DFT results

Compound; Space group; System; Method; Remark; Result
gaseous PHBr⁻; -; anion of: bromohydridophosphorus; ωB97M-V//ωB97X-D3(BJ); -; 2S+1 (ground state) 1
single fluorine atom on the (0001) face of titanium; -; -; PBEsol; "not checked against measurements; the program warned about an electronic state"; E_ads (vs. isolated atom, negative = bound) -6.883 eV
amorphous Ta2O5 with 4.7 OH/nm²; -; "reaction MoCl5 → MoCl4* + Cl* at a full inhibitor layer of (dimethylamino)trimethylsilane (bound by SiMe3(NMe2) + H* → SiC3H9* + C2H7N; 3.9 per nm²), less one molecule per cell,, 1.27 nm² cell, gas at 10 Pa"; transition-state theory on r2SCAN+rVV10; "not checked against measurements; a higher saddle may lie on the way; a product has no bond to the surface, and might desorb; an unconfirmed saddle; one patch of a glass that a learned potential made; the slab has a lower form; with estimated vibrations"; log10 of the backward rate constant (s⁻¹) at 400 °C 3.5
an isolated pair of neutral Ge and Rb atoms; -; lowest electronic state found, relative to the separate atoms; scalar-relativistic r2SCAN; not checked against measurements; "potential energy of interaction with the atoms 2.2 Å apart 1.358 eV; potential energy of interaction with the atoms 2.4 Å apart -0.139 eV; potential energy of interaction with the atoms 2.6 Å apart -1.000 eV"
free-standing (111) slab of polar orthorhombic (Pca21) Hf0.5Zr0.5O2 with 2 cation layers; -; polar axis c, Hf and Zr in alternate planes, in-plane lattice relaxed, with areas as cut, bare, faces named by its polarization as cut; r2SCAN+rVV10; "not checked against measurements; the film left that phase as it relaxed, and what it became depends on the search"; "⟨M–O⟩ bond length of 3-coordinated O at the positive polar (P⁺) termination 2.14 Å; average Bader charge of O_3c on the P+ surface -1.33 e; ⟨M–O⟩ bond length of 4-coordinated O at the positive polar (P⁺) termination 2.19 Å; average Bader charge of O_4c on the P+ surface -1.34 e"
MoP2; Cmc21; r2SCAN structure, axes a < c < b; r2SCAN + Boltzmann transport with a constant mean free path; not checked against measurements; "orbital MR (B ⊥ I, Bλ = 100 T nm, three-axis average) 0.47 %; orbital MR (B ⊥ I, Bλ = 1000 T nm, three-axis average) 27 %; three-axis-averaged longitudinal orbital magnetoresistance at Bλ = 100 T·nm 0.072 %; three-axis-averaged longitudinal orbital magnetoresistance at Bλ = 1000 T·nm 3.8 %"
H_i near the m-HfO2(001)/a-SiO2 interface; -; 5.6 Å into the monoclinic HfO2 from interface 2, bonded to 1 O at charge +1, bonded to 3 Hf at charge -1; TASK; "one site in one model; a metastable level in HSE06; the H stays a proton, with its electrons on the stack's own atoms; its depth differs with its charge; the same calculation in HSE06 missed its lab check"; (0/-1) charge transition level above the VBM of monoclinic HfO2 1.89 eV
SiF3 adsorbed on the Mo (321) facet; -; -; rev-vdW-DF2; -; "q_Bader(ads) -0.78 e; Δφ on adsorption at 1.11 nm² per adsorbate 0.35 eV; highest harmonic vibrational frequency of the adsorbate 793 cm⁻¹"
Σ75 (7-51)[11-2] symmetric tilt grain boundary in diamond-cubic Si; -; -; HSE06; from thin grains and few k-points, so it can be tenths of an eV off; "calculated band gap 1.41 eV; energy of the highest occupied state relative to the bulk valence-band top -0.07 eV; lowest empty level relative to the bulk CBM 0.21 eV"
bare Cu(111); -; ordered monolayer of the alcohol C18H38O (R-OH → RO* + ½ H2, R = octadecyl), 4.55 molecules per nm², 1 per cell; optB88-vdW on rev-vdW-DF2 geometries; "this kind of calculation missed its lab check; such changes were mostly too negative; noisy by about 0.05 eV"; work function shift relative to the uncoated surface -1.60 eV
gaseous ZrO2; -; name: zirconium dioxide; binary-encounter-Bethe (BEB) theory on Hartree-Fock orbitals with an ωB97M-V threshold; "not checked against measurements; Hartree-Fock's electronic state may differ from DFT's"; "peak value of the total electron ionisation cross-section Q_ion 8.06 Å²; electron ionization (EI) cross-section peak energy 84 eV"
hydroxylated hexagonal La2O3(0001), with 10.0 OH per nm²; -; reaction O-H* + AlMe2Cl → O-AlMeCl* + CH4 (first ligand exchange), 1.20 nm² cell; r2SCAN+rVV10; -; bond distance of the new Al-O bond in the product state 1.75 Å
Si–Si bond scission by OH⁻ in water for the silicon model cluster Si(SiH3)2(OH)–SiH3; -; 1 further explicit water, etchant at 1 mol/L, associative path; ωB97M-V/C-PCM//B3LYP-D4; "this method missed its lab check; with so few waters the separated reactants lie too high, so the etchant seems too reactive"; "Gibbs free energy barrier at 25 °C (largest rise from the reactants or any preceding minimum) 55.9 kJ mol⁻¹; log10 of the pseudo-first-order Eyring rate constant per bond in s⁻¹ at 25 °C and 1 mol/L etchant 3.0"
gaseous IrBr2⁺; -; cation of: iridium dibromide; ωB97M-V//ωB97X-D3(BJ); a ground state's spin is unsure; 2S+1 (ground state) 5
bare TiN(100); -; "surface Ti atom (bonded to 5 N, and to N of the adsorbate; level with the adsorbate-free surface's top heavy atom; one of 2 alike) beside intact adsorbed benzotriazole, coverage 0.86 per nm²"; r2SCAN+rVV10; -; "distance from Ti to its nearest bonded N neighbour 2.12 Å; longest Ti–N bond length 2.14 Å; surface–adsorbate Ti–N bond length 2.18 Å"
gas-phase reaction Ru(EtCp)(dmpd) + H2O → Ru(dmpd)(OH) + EtCpH; -; dmpd: 2,4-dimethylpentadienyl; PBE0-D3(BJ); not checked against measurements; "heat of reaction at 298 K (ΔH, negative if exothermic) 219.5 kJ mol⁻¹; entropy change of the reaction at 298 K and 1 bar 51 J/(mol K)"
gaseous AsO2H⁺; -; doublet, cation of: hydridodioxoarsenic; ωB97X-D3(BJ); -; "harmonic vibrational frequency of mode 1 of 6 (ascending order) 239 cm⁻¹; harmonic vibrational frequency of mode 2 of 6 (ascending order) 449 cm⁻¹; harmonic vibrational frequency of mode 3 of 6 (ascending order) 718 cm⁻¹; harmonic vibrational frequency of mode 4 of 6 (ascending order) 795 cm⁻¹; harmonic vibrational frequency of mode 5 of 6 (ascending order) 1122 cm⁻¹; harmonic vibrational frequency of mode 6 of 6 (ascending order) 2281 cm⁻¹"
otherwise clean Si(001)-2×1, with one P atom just under the site; -; reaction H* + H* → H2(g) (recombinative desorption) at neighbouring atoms of two dimers in one row (Si-H and Si-H), 2.36 nm² cell; transition-state theory on HSE06-D3(BJ)//r2SCAN+rVV10; "r2SCAN+rVV10 missed its lab check on barriers; a bare dimer is flat rather than buckled in some state; its electronic state is in doubt"; "log10 k (k in s⁻¹) at 400 °C -4.4; log10 k (k in s⁻¹) at 600 °C -0.2; log10 k (k in s⁻¹) at 800 °C 2.4; log10 k (k in s⁻¹) at 1000 °C 4.1"
amorphous indium zinc oxide with an atomic In:Zn ratio of 2:1; -; "In atom (with a share of the trapped electrons; neighbours O at 2.16, 2.17, 2.31 and 2.36 Å; nearest metal In at 3.04 Å; 2.89 Å from the defect) at interstitial H (charge -1; as a hydroxyl; nearest metals In at 2.3 Å, Zn at 2.3 Å, In at 2.4 Å, In at 2.5 Å and In at 2.9 Å)"; r2SCAN; "a learned potential made the glass; it may ionize in a larger cell; metals trap two of the electrons, and in HSE06 such forms are almost never as stable as charge +1; includes a lasting rearrangement of the glass"; change in atomic-sphere s occupancy Δns (same atom, with the defect minus without) 0.11
C54-titanium disilicide; -; -; r2SCAN+rVV10//rev-vdW-DF2; -; heat of formation at 298 K from harmonic phonons -0.561 eV per atom
clean Si0.25Ge0.75(001)-2×1; -; band of the rock of SiH3 bonded to Si (2 modes per cell) at the reacting site after the step Si2H6(g) → Si2H5* + H* (at the two atoms of one dimer (bare Si and bare Si)), 2.5 nm² cell; r2SCAN+rVV10; the product may have lower forms; "intensity-weighted band centre (harmonic) 511 cm⁻¹; harmonic frequency ω of the deuterated analog (D for H) 406 cm⁻¹"
dried a-SiO2 with strained, exposed Si atoms and 1.4 free OH groups per nm²; -; reacted Si(nPr)Cl3 (split into C3H7Cl2Si (on O) and Cl (on Si)), coverage 0.69 per nm²; r2SCAN on r2SCAN+rVV10 geometries; "one small patch, and a learned potential made the glass; the surface is metastable, as it has a lower form; other products may be lower"; adsorbate-induced vacuum level shift relative to the adsorbate-free surface -0.24 eV
attack by water, facilitated by aqueous H2PO4⁻, that cleaves the Si–N linkage of a SiF3-NHSiH3 cluster representing silicon nitride; -; 3 further explicit waters, etchant at 1 mol/L, associative path; PBE0-D3(BJ)/SMD//B3LYP-D4; "this method missed its lab check; the change with temperature is unreliable; ωB97M-V's Si-N barriers are far below those from measured etch rates"; "log10 of the pseudo-first-order Eyring rate constant per bond in s⁻¹ at 80 °C and 1 mol/L etchant 6.5; log10 of the pseudo-first-order Eyring rate constant per bond in s⁻¹ at 160 °C and 1 mol/L etchant 7.3"
Mo(110) (bare) against a-Si3N4 terminated by NH2 at 4.3 per nm² and NH at 4.3 per nm²; -; "initial uptake of MoCl5 after the inhibitor 1,2,4-triazole (100 Pa; a full layer wherever it stays), precursor at 10 Pa"; transition-state theory on rev-vdW-DF2//r2SCAN+rVV10 (no better than guessing on published processes); "this method missed its lab check on sticking probabilities; first steps on ideal surfaces, not a film's selectivity; one patch of a glass that a learned potential made; the limits are for a further step that takes 1 s or no time; the slab has a lower form; this approach missed its lab check on selectivity; uptake on Mo(110) may be too high; uptake on Si3N4 may be too high"; "lower limit of log10 of the uptake-rate ratio Mo(110)/Si3N4 at 550 °C 12.6; upper limit of log10 of the uptake rate on Mo(110) over that on Si3N4 at 550 °C 16.0"